[r2SCAN] interstitial O near the Al₂SiO₅/GaN(0001) interface, 4.6 Å into the amorphous Al2SiO5 from interface 2, the N face, (000-1), of GaN against Al2SiO5, bonded to 2 Al + 1 O at charge 0, bonded to 2 Al at charge -2 (remark: one site in one model; shallow levels aren't counted; includes a wider rearrangement of the stack; the defect moves or rebonds away from this site; its depth differs with its charge): stable charge state at the VBM of GaN = 0.00 e, charge state with the lowest formation energy for EF at the CBM of GaN = -2 e
[HISS] an N vacancy near the interface of SiO2 on the polar faces of GaN, 0.7 Å into the GaN from interface 2, the N face, (000-1), of GaN against SiO2, at a site bonded to 3 Ga + 1 Si (remark: one site in one model; shallow levels aren't counted; the defect moves or rebonds away from this site; includes a wider rearrangement of the stack): stable charge state at the VBM of GaN = 3 e, charge state with the lowest formation energy for EF at the CBM of GaN = 1 e
[r2SCAN] two-Si-backed N dangling-bond trap near Si₃N₄ on polar-face GaN, 5.3 Å into the amorphous Si3N4 from interface 1, the Ga face, (0001), of GaN against Si3N4 (remark: one site in one model; shallow levels aren't counted): stable charge state at the VBM of GaN = 1 e, charge state with the lowest formation energy for EF at the CBM of GaN = -1 e
[r2SCAN] single aluminum vacancy near the interface of fully strained Al₀.₅Ga₀.₅N on (0001)-oriented GaN, 1.6 Å into the Al0.5Ga0.5N from interface 1, the Ga face, (0001), of GaN against Al0.5Ga0.5N, at a site bonded to 4 N (remark: one site in one model; shallow levels aren't counted; the defect moves or rebonds away from this site): stable charge state at the VBM of GaN = 3 e, charge state with the lowest formation energy for EF at the CBM of GaN = -3 e
[TASK] interstitial H near the HfO₂/GaN(0001) interface, 5.1 Å into the GaN from interface 2, the N face, (000-1), of GaN against HfO2, bonded to 1 N at charge +1, bonded to 3 Ga at charge -1 (remark: one site in one model; shallow levels aren't counted): stable charge state at the VBM of GaN = 1 e, charge state with the lowest formation energy for EF at the CBM of GaN = -1 e